Relaxed structures from a DFT study of these cases:
- an O vacancy with added 2 F near the interface of amorphous Al2O3 on β-Ga2O3(-201)
- an O vacancy near the interface of amorphous Al2O3 on β-Ga2O3(-201)

They can include metastable forms and reference structures, such as a clean host or a free molecule. Learned potentials proposed many of the starting structures, and made any amorphous part.

A periodic cell (Al48F2Ga60O161), relaxed in r2SCAN:
271
Lattice="10.5862 0 0 0.3246 10.5813 0 0 0 25.3893" pbc="T T T"
Al 0.461 9.93 0.03
Ga 5.972 8.676 0.131
Ga 3.68 6.654 0.216
Ga 9.88 2.251 0.346
Ga 7.831 0.138 0.421
Ga 1.69 4.232 0.45
O 3.381 4.853 0.824
O 5.45 6.936 0.788
O 7.606 9.072 1.042
O 0.982 2.668 1.092
O 0.396 5.511 1.073
O 4.766 9.947 1.104
O 9.593 0.465 1.182
O 3.883 1.905 1.237
O 6.207 4.013 1.159
O 8.387 6.127 1.16
O 6.655 1.427 1.265
O 2.612 7.69 1.281
O 10.49 8.488 1.308
O 1.852 10.425 1.311
O 8.812 3.381 1.404
Ga 6.463 5.876 2.017
Ga 4.348 3.755 2.079
Ga 2.083 1.595 2.226
Ga 1.041 7.184 2.239
Ga 8.695 8.019 2.184
Ga 3.216 9.272 2.163
Ga 5.074 0.786 2.417
Ga 7.275 2.891 2.481
Ga 9.385 4.941 2.474
Ga 10.847 10.108 2.628
O 4.946 5.301 3.124
O 2.771 3.204 3.156
O 7.128 7.352 3.154
O 3.323 0.381 3.293
O 5.511 2.519 3.33
O 9.898 6.712 3.253
O 7.671 4.632 3.352
O 2.077 6.027 3.411
O 4.296 8.185 3.407
O 1.495 8.829 3.402
O 0.637 1.07 3.485
O 9.266 9.44 3.455
O 6.463 10.25 3.506
O 8.333 1.758 3.594
O 10.526 3.923 3.561
Ga 3.789 6.492 3.936
Ga 5.995 8.529 4.007
Ga 10.017 2.257 4.141
Ga 1.665 4.354 4.051
Ga 7.801 0.095 4.153
Ga 3.2 0.528 5.147
Ga 9.757 6.892 5.123
Ga 5.388 2.648 5.186
Ga 7.565 4.772 5.199
Ga 1.385 8.962 5.242
O 4.902 0.961 5.713
O 7.083 3.085 5.746
O 9.273 5.212 5.713
O 0.855 7.284 5.73
O 3.075 9.437 5.737
O 3.67 6.608 5.838
O 2.063 1.723 5.941
O 4.232 3.846 5.923
O 1.503 4.497 5.909
O 6.417 5.976 5.919
O 8.613 8.067 5.934
O 5.872 8.717 5.887
O 7.692 0.266 5.991
O 9.874 2.392 5.986
O 10.795 10.176 5.967
Ga 2.68 3.262 6.947
Ga 4.858 5.395 6.913
Ga 1.914 6.233 6.929
Ga 7.064 7.496 6.948
Ga 4.112 8.356 6.913
Ga 0.51 1.139 6.977
Ga 8.117 2.027 7.008
Ga 10.298 4.147 6.96
Ga 9.241 9.596 6.983
Ga 6.268 10.486 6.967
O 5.28 7.127 7.937
O 2.55 7.771 7.938
O 9.324 0.779 7.999
O 6.549 1.456 8
O 0.932 2.918 7.955
O 8.748 3.571 8.005
O 3.117 5.03 7.964
O 0.373 5.653 7.988
O 7.473 9.238 7.982
O 4.733 9.888 7.971
O 1.562 0.054 8.183
O 3.719 2.194 8.174
O 5.906 4.341 8.176
O 8.11 6.42 8.182
O 10.285 8.526 8.197
Ga 3.253 0.507 8.733
Ga 5.393 2.675 8.73
Ga 1.402 8.95 8.747
Ga 7.591 4.766 8.775
Ga 9.805 6.846 8.768
Ga 0.795 3.088 9.809
Ga 2.979 5.179 9.834
Ga 5.155 7.271 9.797
Ga 9.235 0.91 9.867
Ga 7.37 9.352 9.854
O 0.359 1.39 10.309
O 6.853 7.662 10.331
O 2.497 3.494 10.369
O 4.673 5.605 10.4
O 9.05 9.817 10.418
O 5.905 0.001 10.626
O 3.165 0.657 10.595
O 8.055 2.1 10.642
O 5.271 2.82 10.598
O 10.216 4.237 10.629
O 7.472 4.874 10.645
O 9.707 6.971 10.62
O 4.038 8.463 10.617
O 1.302 9.07 10.593
O 1.842 6.353 10.678
Ga 1.434 0.323 11.523
Ga 6.43 1.614 11.546
Ga 3.526 2.454 11.642
Ga 7.867 6.576 11.606
Ga 4.683 9.992 11.641
Ga 8.686 3.642 11.673
Ga 5.681 4.561 11.69
Ga 0.257 5.775 11.675
Ga 2.474 7.901 11.651
Ga 10.098 8.748 11.674
O 10.801 10.407 12.406
O 8.433 8.103 12.459
O 2.007 1.844 12.609
O 4.125 3.985 12.646
O 4.759 1.202 12.684
O 6.916 3.29 12.708
O 6.312 6.072 12.677
O 2.919 9.631 12.652
F 7.468 0.546 12.817
O 1.305 4.702 12.843
O 9.118 5.388 12.754
O 0.652 7.588 12.83
O 9.722 2.558 12.857
O 3.467 6.874 12.947
O 5.738 8.939 12.858
Ga 0.84 3.023 13.389
Ga 9.409 0.85 13.457
Ga 2.969 5.179 13.457
Ga 5.17 7.291 13.459
Ga 7.452 9.209 13.506
F 9.224 9.689 13.915
Al 2.791 9.745 14.426
Al 4.676 1.212 14.498
Al 6.893 3.371 14.518
Al 9.143 5.489 14.581
Al 0.583 7.629 14.675
O 4.444 10.169 14.943
O 6.318 1.738 14.969
O 1.278 0.26 15.122
O 8.535 3.881 15.071
O 0.199 5.94 15.109
O 0.764 2.943 15.224
O 5.676 4.518 15.201
O 2.197 8.246 15.172
O 9.13 1.09 15.267
O 3.538 2.315 15.335
O 2.892 5.059 15.265
O 8.028 6.687 15.313
O 5.35 7.367 15.311
O 7.207 9.492 15.308
O 10.106 8.623 15.712
Al 6.445 6.057 15.915
Al 1.862 1.719 16.004
Al 4.066 3.897 16.092
Al 7.291 0.686 16.15
Al 9.636 2.729 16.22
Al 5.567 9.053 16.181
Al 10.489 10.345 16.291
Al 1.353 5.141 16.446
Al 8.485 8.253 16.526
Al 2.351 8.324 16.985
O 5.658 0.148 17.089
O 7.948 2.264 17.091
O 0.141 1.395 17.163
O 10.465 4.17 17.197
O 1.5 6.787 17.346
O 3.973 9.053 17.271
O 8.728 10.215 17.265
O 2.643 4.167 17.426
O 6.921 5.237 17.4
O 6.756 8.069 17.371
O 2.645 1.069 17.545
O 1.118 9.511 17.509
O 5.085 3.507 17.667
O 9.29 7.135 17.788
Al 4.109 0.149 17.928
Al 6.954 3.393 18.106
Al 1.136 0.477 18.321
Al 8.172 5.91 18.412
Al 3.799 4.103 18.725
Al 0.333 7.38 18.719
Al 7.778 0.537 18.848
Al 10.207 4.085 18.929
O 8.45 4.232 19.017
Al 6.613 8.255 19.141
O 6.607 1.905 19.193
O 10.724 5.711 19.579
O 2.096 7.882 19.642
O 4.358 0.431 19.684
O 4.167 5.544 19.673
O 4.909 8.326 19.729
O 7.538 9.618 19.724
O 7.437 6.777 19.76
O 9.134 0.677 19.911
O 0.462 2.855 19.87
O 10.3 8.572 19.93
O 1.175 0.176 19.985
O 3.478 2.928 20.008
Al 3.601 7.156 20.129
Al 5.198 2.054 20.298
Al 1.934 3.057 20.836
Al 4.402 9.698 20.809
Al 10.523 1.263 20.917
Al 1.228 9.095 20.856
Al 9.055 9.589 20.876
O 5.807 3.706 20.985
Al 0.325 5.8 21.326
Al 5.025 5.284 21.355
Al 7.975 6.478 21.424
O 1.662 4.641 21.692
O 4.085 6.845 21.814
O 2.907 9.409 21.782
O 9.235 5.224 21.853
O 8.639 8.017 21.935
O 10.597 10.224 21.933
O 5.388 1.46 21.992
O 1.571 1.815 21.974
O 0.898 7.307 22.013
O 6.4 6.215 22.114
O 5.537 9.301 22.097
O 9.493 2.196 22.246
O 8.14 10.534 22.33
Al 6.156 0.053 22.755
Al 5.606 3.123 22.776
O 4.287 4.394 22.783
Al 5.478 7.627 22.842
Al 8.889 3.72 22.906
Al 9.257 0.633 23.222
Al 2.648 4.744 23.187
O 7.193 3.691 23.502
Al 3.099 9.396 23.569
Al 1.74 1.707 23.693
Al 0.975 7.358 23.744
Al 8.623 8.282 23.683
O 6.915 7.955 24.003
O 3.055 0.516 24.112
O 2.064 3.392 24.169
O 2.188 6.12 24.227
O 9.861 7.029 24.248
O 4.262 8.143 24.199
O 1.522 8.94 24.27
O 0.237 1.016 24.367
O 5.273 2.407 24.42
O 9.758 4.13 24.414
O 9.411 9.716 24.412
O 6.202 10.487 24.511
O 8.26 1.659 24.681
Al 4.491 0.959 25.15
Al 6.823 2.869 25.154
Al 9.58 5.643 25.298

A periodic cell (Al48F2Ga60O161), relaxed in r2SCAN:
271
Lattice="10.5862 0 0 0.3246 10.5813 0 0 0 25.3893" pbc="T T T"
Al 0.47 9.939 0.036
Ga 5.973 8.683 0.128
Ga 3.686 6.66 0.217
Ga 7.839 0.143 0.427
Ga 9.886 2.26 0.35
Ga 1.698 4.24 0.451
O 3.388 4.858 0.825
O 5.454 6.942 0.789
O 7.61 9.076 1.04
O 0.991 2.676 1.092
O 0.403 5.519 1.075
O 4.77 9.951 1.105
O 9.599 0.474 1.188
O 3.89 1.911 1.234
O 6.213 4.015 1.153
O 8.389 6.133 1.163
O 6.657 1.43 1.262
O 2.617 7.695 1.284
O 10.495 8.496 1.313
O 1.858 10.432 1.314
O 8.822 3.388 1.413
Ga 6.467 5.882 2.017
Ga 4.352 3.758 2.079
Ga 2.088 1.6 2.226
Ga 1.045 7.188 2.24
Ga 8.698 8.026 2.187
Ga 3.221 9.277 2.165
Ga 5.079 0.789 2.413
Ga 7.278 2.896 2.476
Ga 9.387 4.95 2.478
Ga 10.851 10.113 2.632
O 4.951 5.305 3.122
O 2.777 3.208 3.156
O 7.131 7.358 3.156
O 3.329 0.386 3.293
O 5.514 2.522 3.326
O 9.9 6.72 3.255
O 7.671 4.638 3.351
O 2.081 6.029 3.41
O 4.3 8.19 3.41
O 1.501 8.835 3.403
O 0.64 1.077 3.485
O 9.268 9.446 3.457
O 6.465 10.254 3.507
O 8.332 1.763 3.594
O 10.532 3.932 3.558
Ga 3.793 6.496 3.932
Ga 5.999 8.534 4.012
Ga 10.018 2.267 4.13
Ga 1.671 4.357 4.052
Ga 7.803 0.1 4.155
Ga 3.209 0.531 5.146
Ga 9.756 6.897 5.124
Ga 5.388 2.65 5.181
Ga 7.564 4.782 5.196
Ga 1.388 8.964 5.242
O 4.908 0.964 5.72
O 7.081 3.093 5.741
O 9.272 5.216 5.711
O 0.858 7.285 5.723
O 3.076 9.444 5.741
O 3.668 6.612 5.834
O 2.068 1.729 5.931
O 4.231 3.85 5.908
O 1.503 4.495 5.91
O 6.415 5.985 5.914
O 8.61 8.073 5.933
O 5.872 8.725 5.893
O 7.692 0.27 5.994
O 9.879 2.406 5.974
O 10.797 10.178 5.964
Ga 2.685 3.264 6.941
Ga 4.857 5.398 6.901
Ga 1.916 6.237 6.926
Ga 4.113 8.364 6.915
Ga 0.514 1.148 6.956
Ga 8.115 2.037 6.992
Ga 10.298 4.145 6.961
Ga 7.061 7.505 6.953
Ga 9.238 9.601 6.984
Ga 6.272 10.488 6.985
O 5.272 7.128 7.933
O 2.548 7.784 7.93
O 9.337 0.806 7.972
O 6.559 1.459 8.01
O 0.932 2.906 7.964
O 8.742 3.572 8.003
O 3.121 5.025 7.951
O 0.373 5.652 7.975
O 7.476 9.239 7.999
O 4.731 9.895 7.984
O 1.558 0.08 8.185
O 3.723 2.199 8.17
O 5.898 4.342 8.165
O 8.111 6.416 8.166
O 10.3 8.514 8.17
Ga 3.25 0.517 8.742
Ga 5.396 2.676 8.732
Ga 9.803 6.843 8.74
Ga 1.403 8.972 8.73
Ga 7.58 4.769 8.77
Ga 9.227 0.95 9.824
Ga 0.811 3.054 9.82
Ga 2.993 5.156 9.818
Ga 5.143 7.266 9.793
Ga 7.416 9.329 9.899
O 6.85 7.63 10.302
O 9.132 9.833 10.299
O 0.338 1.371 10.386
O 2.51 3.474 10.37
O 4.676 5.598 10.406
O 3.168 0.658 10.605
O 5.276 2.804 10.598
O 10.229 4.229 10.587
O 7.449 4.871 10.631
O 1.842 6.349 10.59
O 9.687 6.981 10.606
O 4.021 8.46 10.609
O 1.293 9.128 10.579
O 8.057 2.086 10.679
O 6.282 10.553 10.702
Ga 1.393 0.288 11.586
Ga 6.43 1.62 11.575
Ga 3.529 2.437 11.643
Ga 0.284 5.768 11.628
Ga 7.891 6.617 11.611
Ga 2.466 7.872 11.643
Ga 10.134 8.733 11.563
Ga 4.662 9.986 11.634
Ga 8.689 3.667 11.662
Ga 5.699 4.564 11.691
O 8.337 8.408 12.223
O 1.996 1.829 12.618
O 4.138 3.974 12.645
O 2.898 9.646 12.643
O 10.725 10.257 12.598
O 4.777 1.187 12.694
O 6.918 3.264 12.718
O 9.091 5.33 12.665
O 6.356 6.086 12.698
O 0.802 7.57 12.672
O 9.751 2.554 12.824
O 1.32 4.702 12.816
F 7.609 0.431 12.909
O 3.489 6.841 12.925
O 5.668 8.909 12.874
Ga 0.848 3.043 13.39
Ga 9.431 0.896 13.459
Ga 2.975 5.166 13.465
Ga 5.161 7.251 13.492
Ga 7.364 9.214 13.473
F 9.42 7.3 13.896
Al 2.759 9.742 14.418
Al 4.67 1.202 14.51
Al 6.93 3.382 14.539
Al 9.16 5.626 14.553
Al 0.453 7.641 14.57
O 6.319 1.735 14.939
O 4.433 10.146 14.919
O 8.586 3.941 15.011
O 1.283 0.285 15.117
O 2.096 8.258 15.131
O 9.061 0.981 15.216
O 0.735 2.932 15.213
O 5.682 4.494 15.237
O 0.274 5.92 15.159
O 3.526 2.303 15.337
O 2.925 5.05 15.268
O 5.322 7.358 15.343
O 7.285 9.472 15.261
O 7.952 6.601 15.524
O 9.999 8.804 15.59
Al 1.846 1.728 15.998
Al 6.369 6.022 16.002
Al 4.06 3.872 16.105
Al 7.28 0.737 16.162
Al 9.638 2.837 16.212
Al 5.537 9.056 16.181
Al 10.435 10.388 16.311
Al 1.372 5.192 16.456
Al 8.45 8.225 16.475
Al 2.297 8.352 16.933
O 5.611 0.165 17.016
O 7.926 2.382 16.977
O 0.092 1.42 17.148
O 10.491 4.193 17.21
O 3.924 9.073 17.247
O 8.676 10.317 17.311
O 2.645 4.186 17.431
O 1.515 6.816 17.38
O 6.733 8.14 17.384
O 2.605 1.086 17.549
O 6.804 5.262 17.528
O 1.062 9.526 17.503
O 5.062 3.457 17.675
O 9.298 7.181 17.78
Al 4.077 0.164 17.903
Al 6.947 3.417 18.102
Al 1.092 0.496 18.319
Al 8.173 5.936 18.399
Al 3.797 4.107 18.729
Al 0.339 7.408 18.735
Al 7.782 0.515 18.903
Al 10.221 4.109 18.936
O 8.466 4.253 18.99
O 6.635 1.904 19.164
Al 6.613 8.272 19.154
O 10.724 5.734 19.588
O 4.37 0.438 19.657
O 4.164 5.551 19.672
O 2.088 7.899 19.675
O 4.903 8.336 19.722
O 7.465 6.808 19.763
O 7.531 9.623 19.773
O 9.142 0.683 19.943
O 0.465 2.868 19.875
O 1.174 0.189 19.983
O 3.481 2.931 20.013
O 10.3 8.588 19.951
Al 3.597 7.165 20.128
Al 5.209 2.06 20.274
Al 1.939 3.067 20.84
Al 4.406 9.713 20.8
Al 10.534 1.274 20.934
Al 1.235 9.11 20.868
Al 9.066 9.59 20.91
O 5.818 3.711 20.964
Al 5.032 5.291 21.343
Al 0.332 5.814 21.333
Al 7.987 6.49 21.426
O 1.668 4.652 21.694
O 4.09 6.851 21.812
O 2.916 9.432 21.785
O 9.242 5.232 21.857
O 5.402 1.463 21.97
O 1.575 1.825 21.978
O 0.902 7.315 22.03
O 8.651 8.023 21.956
O 10.611 10.234 21.954
O 6.407 6.223 22.104
O 5.543 9.307 22.088
O 9.502 2.206 22.257
O 8.149 10.542 22.346
Al 6.16 0.058 22.751
Al 5.614 3.124 22.759
O 4.296 4.394 22.768
Al 5.481 7.634 22.836
Al 8.896 3.731 22.908
Al 9.265 0.644 23.235
Al 2.66 4.754 23.185
O 7.197 3.694 23.493
Al 3.105 9.407 23.57
Al 1.744 1.717 23.698
Al 8.628 8.286 23.702
Al 0.982 7.365 23.757
O 6.917 7.958 24.004
O 3.058 0.526 24.114
O 2.072 3.403 24.168
O 2.2 6.126 24.232
O 4.268 8.152 24.198
O 9.868 7.037 24.262
O 1.53 8.948 24.278
O 0.243 1.026 24.375
O 5.277 2.409 24.406
O 9.76 4.136 24.42
O 9.418 9.724 24.423
O 6.199 10.491 24.506
O 8.265 1.668 24.686
Al 4.495 0.966 25.147
Al 6.823 2.874 25.145
Al 9.585 5.647 25.305

A periodic cell (Al48F2Ga60O161, charge +2), relaxed in r2SCAN:
271
Lattice="10.5862 0 0 0.3246 10.5813 0 0 0 25.3893" pbc="T T T"
Al 0.467 9.922 0.04
Ga 5.969 8.678 0.142
Ga 3.68 6.652 0.221
Ga 7.836 0.139 0.438
Ga 9.884 2.248 0.36
Ga 1.689 4.229 0.449
O 3.38 4.85 0.815
O 5.447 6.94 0.792
O 7.609 9.069 1.042
O 0.986 2.666 1.095
O 0.399 5.508 1.083
O 4.763 9.947 1.105
O 9.595 0.466 1.19
O 3.883 1.906 1.235
O 6.208 4.013 1.155
O 8.388 6.13 1.166
O 6.657 1.43 1.262
O 2.613 7.687 1.284
O 10.492 8.487 1.313
O 1.853 10.424 1.313
O 8.819 3.384 1.412
Ga 6.465 5.88 2.017
Ga 4.348 3.758 2.077
Ga 2.086 1.596 2.229
Ga 1.044 7.179 2.238
Ga 8.698 8.017 2.19
Ga 3.216 9.27 2.162
Ga 5.074 0.789 2.412
Ga 7.277 2.897 2.477
Ga 9.39 4.943 2.478
Ga 10.85 10.108 2.634
O 4.948 5.302 3.125
O 2.775 3.205 3.161
O 7.13 7.354 3.161
O 3.326 0.382 3.293
O 5.513 2.521 3.325
O 9.902 6.712 3.259
O 7.673 4.635 3.354
O 2.076 6.033 3.429
O 4.292 8.193 3.419
O 1.501 8.829 3.404
O 0.639 1.07 3.494
O 9.269 9.44 3.464
O 6.459 10.258 3.511
O 8.328 1.768 3.603
O 10.525 3.931 3.577
Ga 3.793 6.495 3.934
Ga 5.995 8.534 4.002
Ga 7.802 0.1 4.144
Ga 10.017 2.261 4.135
Ga 1.668 4.356 4.052
Ga 3.208 0.529 5.139
Ga 9.768 6.888 5.12
Ga 5.393 2.652 5.172
Ga 7.572 4.775 5.193
Ga 1.399 8.96 5.236
O 4.902 0.973 5.727
O 9.269 5.221 5.739
O 7.079 3.096 5.762
O 0.855 7.294 5.753
O 3.076 9.45 5.764
O 2.073 1.724 5.944
O 4.242 3.848 5.922
O 1.504 4.498 5.922
O 6.426 5.978 5.925
O 3.68 6.618 5.851
O 8.627 8.062 5.949
O 5.878 8.723 5.893
O 7.699 0.267 5.992
O 9.878 2.396 5.99
O 10.811 10.171 5.978
Ga 2.69 3.264 6.93
Ga 4.868 5.398 6.897
Ga 1.921 6.239 6.931
Ga 7.069 7.498 6.933
Ga 4.122 8.361 6.92
Ga 0.52 1.145 6.955
Ga 8.123 2.033 6.995
Ga 10.304 4.149 6.965
Ga 9.249 9.598 6.962
Ga 6.273 10.489 6.956
O 9.331 0.783 7.997
O 6.568 1.449 8.015
O 0.932 2.907 7.971
O 8.754 3.567 8.027
O 3.133 5.029 7.954
O 0.375 5.658 8.004
O 5.304 7.138 7.957
O 2.558 7.78 7.955
O 7.481 9.241 7.986
O 4.746 9.894 7.99
O 1.55 0.09 8.214
O 3.716 2.214 8.189
O 5.902 4.361 8.191
O 8.091 6.446 8.218
O 10.275 8.551 8.227
Ga 3.257 0.518 8.718
Ga 5.405 2.679 8.7
Ga 9.799 6.86 8.744
Ga 1.404 8.973 8.72
Ga 7.595 4.773 8.767
Ga 9.232 0.907 9.835
Ga 0.808 3.049 9.809
Ga 3.02 5.16 9.801
Ga 5.218 7.268 9.804
Ga 7.391 9.371 9.83
O 0.327 1.376 10.415
O 2.495 3.498 10.392
O 4.691 5.621 10.432
O 6.893 7.707 10.438
O 9.058 9.829 10.452
O 3.162 0.655 10.594
O 5.288 2.824 10.58
O 10.234 4.225 10.622
O 1.868 6.345 10.606
O 9.698 7.005 10.63
O 4.075 8.457 10.614
O 1.298 9.105 10.597
O 8.076 2.066 10.691
O 7.491 4.895 10.653
O 6.268 10.579 10.657
Ga 6.429 1.625 11.53
Ga 1.409 0.284 11.57
Ga 3.536 2.432 11.599
Ga 8.689 3.66 11.639
Ga 0.307 5.757 11.601
Ga 2.514 7.873 11.581
Ga 10.141 8.729 11.6
Ga 4.689 9.999 11.607
Ga 5.724 4.567 11.669
Ga 7.931 6.633 11.665
O 2.021 1.817 12.627
O 4.173 3.948 12.641
O 2.913 9.623 12.632
O 10.756 10.267 12.609
O 4.778 1.189 12.65
O 6.953 3.283 12.693
O 9.155 5.45 12.727
O 6.367 6.079 12.716
O 0.776 7.52 12.694
O 8.606 8.174 12.685
O 9.738 2.587 12.846
O 1.328 4.711 12.835
F 7.601 0.374 12.89
O 3.477 6.855 12.934
O 5.737 8.925 12.855
Ga 9.394 0.907 13.396
Ga 0.865 3.032 13.363
Ga 3.018 5.137 13.42
Ga 5.168 7.276 13.45
Ga 7.401 9.186 13.532
Al 2.829 9.761 14.394
Al 4.648 1.24 14.451
Al 6.929 3.402 14.502
Al 9.17 5.562 14.532
Al 0.836 7.514 14.452
O 6.295 1.765 14.841
O 4.469 10.174 14.881
O 8.592 3.951 14.975
O 1.324 0.299 15.089
O 0.223 6 15.085
O 2.286 8.24 15.142
F 10.298 8.769 15.083
O 9.083 0.895 15.188
O 0.738 2.951 15.201
O 5.687 4.529 15.176
O 2.898 5.084 15.24
O 3.529 2.342 15.314
O 8.028 6.735 15.312
O 5.381 7.404 15.31
O 7.329 9.502 15.328
Al 6.425 6.043 15.873
Al 1.88 1.781 15.998
Al 7.154 0.852 16.124
Al 4.06 3.921 16.078
Al 10.683 10.414 16.101
Al 9.623 2.827 16.194
Al 5.539 9.112 16.176
Al 1.36 5.157 16.445
Al 8.319 8.136 16.557
O 7.838 2.488 16.837
O 5.528 0.264 16.944
Al 2.4 8.302 16.978
O 0.078 1.401 17.103
O 9.277 9.627 17.143
O 10.465 4.198 17.182
O 1.502 6.794 17.319
O 3.982 9.084 17.256
O 2.623 4.16 17.395
O 6.908 5.321 17.395
O 6.719 8.182 17.424
O 1.171 9.52 17.352
O 8.032 0.085 17.483
O 2.588 1.104 17.541
O 5.065 3.571 17.635
O 9.314 7.078 17.687
Al 4.061 0.196 17.913
Al 6.921 3.467 18.04
Al 1.071 0.47 18.287
Al 8.201 5.9 18.422
Al 3.771 4.135 18.713
Al 0.339 7.362 18.727
Al 10.206 4.073 18.924
O 8.441 4.208 18.965
Al 7.641 0.596 19.177
O 6.559 1.983 19.15
Al 6.584 8.253 19.209
O 10.694 5.706 19.57
O 2.071 7.879 19.599
O 4.365 0.447 19.66
O 4.136 5.565 19.663
O 4.878 8.335 19.736
O 0.46 2.837 19.845
O 7.486 6.795 19.755
O 1.134 0.143 19.943
O 10.276 8.556 19.913
O 7.486 9.606 19.851
O 9.116 0.677 20.001
O 3.457 2.939 19.977
Al 3.57 7.17 20.151
Al 5.148 2.107 20.302
Al 1.92 3.057 20.831
Al 4.395 9.723 20.813
Al 1.214 9.075 20.861
Al 10.54 1.243 20.956
O 5.784 3.726 20.974
Al 9.073 9.545 20.955
Al 0.31 5.791 21.331
Al 4.999 5.295 21.362
Al 7.975 6.473 21.446
O 1.65 4.635 21.68
O 9.227 5.208 21.843
O 4.059 6.845 21.822
O 2.895 9.405 21.759
O 10.611 10.191 21.95
O 5.402 1.466 21.965
O 1.573 1.793 21.954
O 0.898 7.306 21.995
O 8.653 8.001 21.97
O 6.381 6.236 22.087
O 5.521 9.312 22.1
O 9.509 2.188 22.262
O 8.142 10.534 22.351
Al 6.152 0.056 22.767
Al 5.603 3.129 22.78
O 4.273 4.389 22.776
Al 8.892 3.708 22.923
Al 5.464 7.636 22.853
Al 2.635 4.74 23.19
Al 9.254 0.634 23.257
O 7.191 3.688 23.494
Al 3.092 9.392 23.563
Al 1.735 1.699 23.69
Al 0.971 7.355 23.738
Al 8.617 8.269 23.727
O 6.904 7.95 24.006
O 3.054 0.512 24.095
O 2.052 3.383 24.158
O 2.175 6.113 24.22
O 4.25 8.139 24.196
O 9.863 7.019 24.25
O 1.517 8.936 24.263
O 0.238 1.007 24.369
O 5.271 2.397 24.409
O 9.762 4.13 24.419
O 9.411 9.711 24.426
O 6.193 10.483 24.514
O 8.264 1.659 24.683
Al 4.482 0.954 25.15
Al 6.817 2.862 25.157
Al 9.584 5.637 25.309
